Simulation summary

beta-NiAl, strained +2.25% in shear between [001] and [110]
functional: r²SCAN+rVV10
average DOS within approximately ±0.2 eV of the Fermi level: 0.400 states/eV per atom
average v_F: 7.198 10⁵ m/s
elastic strain energy: 2.682 meV per atom
shear stress component: 3.256 GPa

Al5N4As (Imm2)
functional: r2SCAN meta-GGA
average DOS within approximately ±0.2 eV of the Fermi level: 0.089 states/eV per atom

ZrTiTe4 (C2/m), P = 3 GPa
functional: r²SCAN+D3(BJ)
average DOS within approximately ±0.2 eV of the Fermi level: 0.327 states/eV per atom

YRuZn (P-6m2)
functional: BEEF-vdW
average DOS within approximately ±0.2 eV of the Fermi level: 0.417 states/eV per atom
average v_F: 5.325 10⁵ m/s